Simulation summary

1. monoclinic HfO₂(1̄11) fluorinated to 18.3 F atoms/nm², surface Hf atom (bonded to 3 O and 4 F, and to F of the adsorbate; 2.1 Å below the adsorbate-free surface's top heavy atom) beside intact adsorbed HF, coverage 0.76 per nm²: r²SCAN ΔSCF on r²SCAN+rVV10 geometries (remark: its lab check passed, but had no case like this; the surface is metastable, as it has a lower form; a bond of the surface opens; less sure for a transition metal in a compound) EB(Hf 4f7/2) − EB(substrate Hf 4f7/2) 1.10 eV, initial-state contribution to the Hf 4f7/2 core-level shift relative to the substrate peak 0.77 eV, final-state relaxation term in BE(Hf 4f7/2) − BE(substrate Hf 4f7/2) 0.33 eV